First-principles data

L10 FePd in P4/mmm / r2SCAN / net magnetic moment 1.74 μB/atom; vs expt.: FePd (disordered fcc, Fm-3m): saturation moment per atom = 1.5 μB (298 K, atomically disordered)
tetragonal germanium oxide / r2SCAN (remark: doubtful: it includes the strain energy of another functional's geometry) / formation energy -1.82 eV/atom; vs expt.: formation enthalpy = -138.6 kcal/mol (tetragonal, 298 K)